the reaction Rh(CH2CHCHCH2)Cp(g) + 18 HCOOH(g) → Rh(s) + 27 CO(g) + 29/2 H2(g) + 9 H2O(g) was studied in CCSD(T) with measured sublimation enthalpies, where its heat of reaction at 298 K (ΔH) equals 13.70 eV.
C on the Si site at the (103)[010] symmetric tilt grain boundary in C11b WSi2 (substituting for Si 1.2 Å from the boundary plane, one solute atom per 1.00 nm²) was studied in r²SCAN (remark: not checked against measurements; the solute relaxes over 1 Å off that site), where its ΔE_seg from a substitutional site in bulk WSi2 (negative = attractive) equals -0.49 eV.
Within rev-vdW-DF2, the reaction SiCl3CH3* → SiCl2CH3* + Cl* on Si-terminated HfSi(210) (axes b < c < a) (remark: not checked against measurements) is found to have a ΔE_rxn (species adsorbed separately) of -1.87 eV.
An O atom (of a hydroxyl; neighbours In at 2.09 Å (which has 5 O), In at 2.15 Å (6 O); H at 0.977 Å; 0.98 Å from the defect) at an O vacancy holding two H (charge +2; as one H on metal and a hydroxyl; the missing O was bonded to 1 In and 2 Ga; nearest metals Ga at 1.8 Å, In at 2.1 Å, Ga at 2.2 Å, In at 3.3 Å and Ga at 3.6 Å) in amorphous In-Ga oxide (In:Ga = 1:2) was studied in r2SCAN ΔSCF (remark: a learned potential made the glass; the structure isn't a minimum in HSE06; without the cell's charged background, about 0.2 eV higher per unit of positive charge), where its O 1s binding energy relative to the average for oxygen in the defect-free film equals 0.69 eV.
One impact of a neutral 15 eV He atom on clean W(100) surface (incident along the normal, on a line that passes 1.87 Å from W at the top and 0.60 Å from W 1.5 Å below the top, slab at 0 K, depths below the host's highest atom, negative above it) was studied in r2SCAN molecular dynamics (remark: one trajectory, not a mean), where its ΔE_pot at 0.5 fs equals 0.07 eV, its ΔE_pot at 2.9 fs equals 0.25 eV, its ΔE_pot at 5.4 fs equals 0.68 eV, its ΔE_pot at 7.9 fs equals 1.58 eV, its ΔE_pot at 10.5 fs equals 3.21 eV and its ΔE_pot at 13.4 fs equals 6.63 eV.
Within r2SCAN-D4//ωB97X-D3(BJ), the gas-phase dissociative ionization e⁻ + SiF2(NEtMe) → SiF2 + NEtMe⁺ (rearranged) + 2 e⁻ (remark: not checked against measurements) is found to have a thermochemical threshold E_th(0 K) of 7.51 eV.
Within B3LYP-D4/C-PCM, the aqueous cleavage of the Ge-O bond of GeH2(SiH3)-OH (a cluster model of SiGe) by OH⁻ (3 further explicit waters, etchant at 1 mol/L, associative path) (remark: this method missed its lab check) is found to have a Gibbs free energy increase at 25 °C between the two points that define the ωB97M-V barrier of 42.3 kJ/mol.
Within transition-state theory on optB88-vdW//r2SCAN+rVV10, dicarbonyl(cyclopentadienyl)(ethyl)ruthenium adsorbed on bare Ru(0001) (1.01 nm² cell) (remark: not checked against measurements) is found to have a k_B T² d ln k_des/dT for molecular desorption at 250 °C of 2.52 eV, a log10 of the first-order rate constant for molecular desorption in s⁻¹ at 150 °C of -10.3, a log10 of the first-order rate constant for molecular desorption in s⁻¹ at 250 °C of -4.5, a log10 of the first-order rate constant for molecular desorption in s⁻¹ at 350 °C of -0.6 and a log10 of the first-order rate constant for molecular desorption in s⁻¹ at 450 °C of 2.2.
Within RPBE//r2SCAN+rVV10, the reaction C5H13O2Si* + H2O → C5H14O2Si + OH* at a full inhibitor layer of trimethoxy(propyl)silane (bound by Si(nPr)(OMe)3 → SiC5H13O2* + CH2O* + ½ H2; 2.0 per nm²) on clean Mo(110) surface (1.54 nm² cell) (remark: r2SCAN+rVV10 missed its lab check on layers' densities and losses; other bonds change too) is found to have a ΔE_r for forming the adsorbed products from the non-interacting reactants of 0.18 eV, a reaction energy including product desorption, relative to the separated reactants of -1.09 eV and a by-product desorption energy of -1.26 eV.
CH3CH(CH2)NC(CH3)NCH(CH3)CH3(ads) on Al-terminated CuAl2(001), θ phase was studied in r2SCAN+rVV10//rev-vdW-DF2 (remark: the same calculation in rev-vdW-DF2 missed its lab check), where its formation energy E_f with respect to gaseous CH4, NH3 and H2 equals 6.03 eV.
the reaction NH* + O* → OH* + N* on Mo/N-terminated β-Mo2N(001) was studied in optB88-vdW//rev-vdW-DF2 (remark: the same calculation in rev-vdW-DF2 missed its lab check; the barrier may be too low, as DFT didn't follow the whole path; a much lower path may exist), where its activation barrier from reactants adsorbed at infinite separation equals 1.34 eV.
As(i) migration in monoclinic IGZO (InGaZnO4) in P2/m, #10 (with its cations ordered, path: the lowest for long-range travel along one line, charge +3) was studied in GGA-PBEsol (remark: a rival form or path lies close; not checked against measurements), where its migration volume (positive if pressure raises the barrier) equals 0.0 Å3, its ∂E_m/∂ε_biax in the (001) plane, tensile strain positive equals -139 meV/% and its strain derivative of the migration barrier for uniaxial stress along [100] (tensile strain positive) equals -62 meV/%.
An Al atom (bonded to 3 Cl, and to O of the surface) of intact adsorbed AlCl3 on Ir(111) with a quarter monolayer of O adsorbed at fcc hollows in a (2×2) pattern (coverage 0.98 per nm²) was studied in r2SCAN ΔSCF on r2SCAN+rVV10 geometries (remark: not checked against measurements), where its Al 2p3/2 BE shift from Al with 3 bonded Cl neighbors in AlCl3 vapor (WF of the adsorbate-free surface added) equals -2.84 eV, its initial-state (IS) shift of the Al 2p3/2 core-electron binding energy from that of Al attached to 3 Cl in gaseous AlCl3, corrected by adding the adsorbate-free surface's work function equals -0.80 eV and its core-hole relaxation component of the aluminum 2p3/2 binding energy shift relative to Al bonded to 3 Cl in an isolated AlCl3 molecule, vacuum-aligned by adding the work function of the adsorbate-free slab equals -2.04 eV.
Within HSE06 ΔSCF on r2SCAN+rVV10 geometries, a surface Si atom (bonded to Cl and 2 Si, and to Cl of the adsorbate; 2.0 Å below the adsorbate-free surface's top heavy atom) beside reacted Cl2 (split into 2 × Cl (on Si)) on 2×1-reconstructed Si(100) slab with both atoms of every dimer singly Cl-terminated (coverage 0.85 per nm²) (remark: other products may be lower) is found to have a binding energy E_b of the silicon 2p3/2 level with respect to the vacuum level of the surface without adsorbates (calibrated to one measured line) of 106.79 eV and a XPS chemical shift of Si 2p3/2 from the substrate component of 1.72 eV.
Within harmonic transition-state theory on RPBE//rev-vdW-DF2, AlCl3F* → AlCl3* + F* on the Al-terminated RuAl(100) surface is found to have a base-10 logarithm of the forward reaction rate constant in s⁻¹ at 200 °C of 7.5, a base-10 logarithm of the forward reaction rate constant in s⁻¹ at 300 °C of 8.5, a base-10 logarithm of the forward reaction rate constant in s⁻¹ at 400 °C of 9.2 and a log10(k_rev/s⁻¹) at 300 °C, per site at unit coverages of 8.7.
The reaction Al* + 3 F* + 3 HBr(g) → Al vacancy + AlBr3(g) + 3 HF(g) at a top Al atom (originally bonded to 5 F) on amorphous AlF3 model (1.39 nm² cell) was studied in rev-vdW-DF2//r2SCAN+rVV10 (remark: r2SCAN+rVV10 missed its lab check on which materials etch; one site of one small amorphous model), where its overall reaction energy per atom removed equals 4.42 eV.
Within r2SCAN ΔSCF on r2SCAN+rVV10 geometries, an Al atom (bonded to 2 C and Cl, and to O of the surface) of intact adsorbed AlMe2Cl on amorphous Al2O3 surface at a coverage of 7.2 OH per nm² (coverage 0.90 per nm²) (remark: its lab check passed, but had no case like this; one small patch, and a learned potential made the glass; the surface is metastable, as it has a lower form; a bond of the surface opens) is found to have a XPS chemical shift of Al 2p3/2 from the substrate component of -0.73 eV, an initial-state contribution to the Al 2p3/2 core-level shift relative to the substrate peak of -0.86 eV and an Al 2p3/2 final-state shift vs. the substrate line of 0.13 eV.
Within ωB97M-V/SMD//B3LYP-D4 with no outer waters, aqueous C3H3N2⁻ (singlet; ligand, in any protonation state: pyrazole) is found to have an IAO charge on the most negative donor atom of -0.42 e.
Within ωB97M-V/SMD//B3LYP-D4, the aqueous cleavage of the Ge-Te bond of GeH2(OH)-TeGeH3 (a cluster model of GeTe) by acid hydrolysis with H3O⁺ (3 further explicit waters, etchant at 1 mol/L, an alternative to the lowest path found, associative path) (remark: this method missed its lab check; probably too high, as the hydronium must stay beside the bond) is found to have a Gibbs free energy barrier at 25 °C (largest rise from the reactants or any preceding minimum) of 106.5 kJ/mol.
wz-AlN:Zn,Ge with 4.17% Zn and 4.17% Ge as percentages of all cation sites (stress-free, one quasi-random Al44Zn2Ge2N48 cell, single domain) was studied in r²SCAN (remark: the same calculation in r2SCAN+rVV10 missed its lab check), where its d33 piezoelectric coefficient equals 4.7 pm/V, its d31 piezoelectric coefficient equals -1.9 pm/V, its d15 piezoelectric coefficient equals -2.6 pm/V and its thin-film piezoelectric coefficient d33,f along c, substrate-clamped equals 3.62 pm/V.
Within CCSD(T)//ωB97X-D3(BJ), gaseous nPrNH2 (name: propylamine) is found to have an IE_v of 9.42 eV and an adiabatic ionization energy (AIE) of 8.73 eV.
lateral Mn diffusion within the coincidence-lattice interface of Cu(111) on Ti-terminated TiN(111) (matched at 4:3 surface cells, rotated by 30°, TiN strained by -2.4% and -2.4%) was studied in RPBE (remark: the same calculation in r2SCAN missed its lab check; an idealized interface), where its vacancy-mediated migration barrier of substitutional Mn on Cu sites along [-101], as an Mn–vacancy pair equals 0.45 eV and its vacancy-mediated migration barrier of substitutional Mn on Cu sites along [1-21], as an Mn–vacancy pair equals 0.45 eV.
Si3Ge (space group P-4m2) in which In replaces 6.25% of the Ge atoms (7.5×10²⁰ cm⁻³) (ordered alloy, periodic array of neutral dopants, at the undoped r2SCAN lattice, no spin-orbit coupling) was studied in LAK on r2SCAN geometries (remark: not checked against measurements), where its Ω_cell × rms hole–dopant matrix element M_kk′ for k and k′ 0.57 Å⁻¹ apart at 0.32 eV from the band edge equals 150 eV Å³.
A zinc interstitial defect in germanium (Ge) (net spin 1 μB at charge +1 and 0 μB at charge 0) was studied in DD-r2SCAN, where its generalised configuration coordinate offset ΔQ between the +1 and 0 charge states equals 0.48 amu^½ Å and its largest single-atom relaxation between charge states +1 and 0 equals 0.01 Å.
The reaction Si-F + HBr → Si-Br + HF of one molecule with one Si-F bond in fluorine-doped silicate glass (SiOF) with 7 at% F (Si36F8O68 supercell) (at one 1.59 Å bond picked for a low transition state, with the attacked Si bonded to 1 F and 3 O, and the leaving F to 1 Si) was studied in transition-state theory on r2SCAN+rVV10 (remark: not checked against measurements; the glass is a bond-switching model; no tunnelling or back reaction), where its log₁₀ A (pre-exponential factor A in s⁻¹, with zero-point correction, 900 °C) equals 11.8.
Within DD-RSH-CAM, a ruthenium interstitial defect in tetragonal lead titanate is found to have a Ru–O nearest-neighbour bond length for charge +4 of 1.89 Å, a Ru–O nearest-neighbour bond length for charge +3 of 1.90 Å, a Ru–O nearest-neighbour bond length for charge +2 of 1.99 Å, a Ru–O nearest-neighbour bond length for charge +1 of 2.05 Å and a Ru–O nearest-neighbour bond length for charge 0 of 2.06 Å.
Within B3LYP-D4/C-PCM, the first intermediate in the aqueous cleavage of the Si-N bond of Si(NH2)3-NHSiH3 (a cluster model of silicon nitride) by F⁻ with NH4⁺ (3 further explicit waters, etchant at 1 mol/L, its parts already together, associative path; at this point: adduct) is found to have a d(Si–N) for the bond to the leaving group of 1.755 Å, a d(Si–F) of the new bond of 1.848 Å and a ∠(new ligand–central atom–leaving group) of 86 deg.
H2O* → OH* + H* on Ni/Si-terminated NiSi(111) was studied in optB88-vdW//rev-vdW-DF2 (remark: not checked against measurements), where its ΔE_rxn (species adsorbed separately) equals -1.50 eV.
Within HISS, silicon-site palladium in quartz (silica) in P3221, #154 (net spin 1 μB at charge -1 and 0 μB at charge -2, in a metastable form at charge -2) (remark: a lower state was found) is found to have a generalised configuration coordinate offset ΔQ between the -1 and -2 charge states of 7.60 amu^½ Å and a largest single-atom relaxation between charge states -1 and -2 of 0.73 Å.
Within r²SCAN, Lu-substituted wurtzite GaN (8.33% cation-site substitution) ((0001) film at +2% biaxial strain, one quasi-random Ga44Lu4N48 cell) (remark: not checked against measurements) is found to have a clamped static relative permittivity perpendicular to the c axis of 10.54 and a static dielectric constant along c at fixed strain of 11.70.
the zinc-blende phase of Al0.75Sc0.25N in which beryllium substitutes for 4.17% of the cations and oxygen for 4.17% of the anions (stress-free, one quasi-random Al34Sc12Be2N46O2 cell) was studied in r2SCAN+rVV10 (remark: not checked against measurements), where its energy referenced to the wurtzite polymorph equals 100.7 meV per formula unit.
Within HSE06 on r2SCAN geometries, a Ga atom (bonded to 5 O; to 4 O without the defect; 1.83 Å from the defect) at an O vacancy (charge +2; the missing O was bonded to 3 Ga; nearest metals Ga at 1.8 Å, Ga at 2.1 Å, Ga at 2.3 Å, In at 2.8 Å and Ga at 3.3 Å) in a-In–Ga–Zn–O with cation ratio In:Ga:Zn = 1:4:1 (remark: such values missed their lab check; a learned potential made the glass; includes a lasting rearrangement of the glass) is found to have a C_Q (e²qQ/h) of ⁷¹Ga of -13.4 MHz.